At the PET-OMAD-S (machine-learned potential) level, a two-dimensional crystal of ordered WSe1.5S0.5 (-1% biaxial strain in its plane) (remark: without LO-TO splitting) shows a highest zone-center phonon of 394 cm⁻¹.